wurtzite GaN (P63mc), As on N's site next to a vacancy of N, charge +1, atom: Ga with 2 N at 1.96 Å, 1 As at 2.28 Å and 1 Ga at 2.69 Å, 1.7 Å from the defect
functional: r2SCAN ΔSCF
remark: such values missed their lab check, which had only other elements
Ga 2p XPS chemical shift relative to the defect-free host: 0.33 eV
Ga 2p initial-state CLS vs. defect-free bulk: 0.90 eV
final-state term of the Ga 2p CLS (referenced to the defect-free bulk): -0.57 eV

F on S's site in free-standing monolayer 1T-PtS2
functional: r2SCAN+rVV10
remark: such values missed their lab check
transition level ε(0/+) measured from the VBM: 0.88 eV
donor ionization energy (0/+): 1.18 eV
absolute (+1/0) transition level (vacuum level = 0): -5.80 eV
acceptor ionization energy (-/0): 1.98 eV
transition level ε(-/0) measured down from the CBM: 0.08 eV
absolute (0/-1) transition level (vacuum level = 0): -4.70 eV

dissociation of adsorbed AlH(CH₃)Cl into Al(CH₃)Cl* and H* on Al-terminated Al₃Ti(110)
functional: rev-vdW-DF2
remark: this method puts whole depositions too far uphill
ΔEr (each adsorbed species calculated separately): 0.00 eV

gas-phase ligand exchange MoCp(CO)2(NO) + AlCl3 → MoCl(CO)2(NO) + AlCpCl2
functional: CCSD(T)//ωB97X-D3(BJ)
remark: not checked against measurements
ΔrH(298 K): 179.0 kJ mol⁻¹

amorphous In-Ga-Zn-O (In:Ga:Zn = 10:1:1), O atom (bonded to 3 In at 2.04 to 2.10 Å) (the higher in coupling of 2 such), defect-free, quenched sample 4
functional: r2SCAN with semicore states
remark: such values missed their lab check; a learned potential made the glass
¹⁷O quadrupole coupling constant (C_Q): 6.55 MHz

a-SiO₂ with a low mass density, one HCl molecule, at one cell's lowest site, centred 3.28 Å from the nearest atom of the undisturbed glass, closest contact H to O 2.03 Å
functional: PBE0-D3(BJ) on r2SCAN+rVV10 geometries
remark: not checked against measurements; the glass is a bond-switching model
energy of solution from the gas phase (negative if energetically favourable): -0.41 eV

F⁻ formation from gas-phase ReOF₅⁻ by neutral loss of ReOF₄
functional: ωB97M-V//ωB97X-D3(BJ)
remark: not checked against measurements
reaction energy for dissociation at 0 K: 3.93 eV

O vacancy with added 2 F near the interface of Al2O3 on GaN(0001), 0.8 Å into the amorphous Al2O3 from interface 1, the Ga face, (0001), of GaN against Al2O3
functional: hybrid DFT (HSE06)
remark: one site in one model; not checked against measurements
binding energy (positive if bound) relative to 2 separate atoms of interstitial F 5.2 Å into the amorphous Al2O3 (Fermi level at the CBM of GaN): -0.31 eV

adsorbate-free anatase TiO₂(001), etch step CH3Cl(g) → CH3 (on 1 O) + Cl (on 1 Ti) (CH3Cl breaking its C-Cl bond), 1.28 nm² cell
functional: RPBE//r2SCAN+rVV10
remark: not checked against measurements
E_ads before reaction (negative = bound): 0.02 eV
energy of reaction, separated reactants to product: -0.73 eV

an extra Ba atom in amorphous Si3N4, charge 0, mean over cells
functional: DD-PBE0 on r2SCAN geometries
remark: not checked against measurements; a learned potential made the glass; the guest binds to a flaw of the glass in some cells; a lower path may be missing
migration energy barrier to a distance of 10 Å, referenced to the lowest site: 7.92 eV

DB_As (back bonds to 2 Ga + 1 Al) near the Al₂O₃/GaAs interface on the As-terminated (001) face of GaAs, 1.0 Å into the GaAs from interface 2, the lower As-terminated (001) face of GaAs against Al2O3, total charge +1, reaction: among the atoms of As-H + H in a bond of the channel, a step that breaks As-Al and As-H and forms As-H and Ga-As
functional: DFT (r2SCAN)
remark: one path at one site in one model; not checked against measurements
ΔE = E_final − E_initial: -0.99 eV

Cu2O(100) with 5.6 bridging OH per nm² (a model of copper's native oxide), MoCl5 adsorbed on a full inhibitor layer of bis(dimethylamino)dimethylsilane (bound by SiMe2(NMe2)2 + H* → SiC4H12N* + C2H7N; 1.4 per nm²), 1.43 nm² cell
functional: transition-state theory on HSE06-D3(BJ)//r2SCAN+rVV10
remark: not checked against measurements; its electronic state is in doubt; with estimated vibrations
activation energy for molecular desorption from the Arrhenius equation at 400 °C: 2.13 eV
log10 of the rate coefficient for molecular desorption in s⁻¹ at 250 °C: -3.6
log10 of the rate coefficient for molecular desorption in s⁻¹ at 400 °C: 1.0
log10 of the rate coefficient for molecular desorption in s⁻¹ at 550 °C: 3.9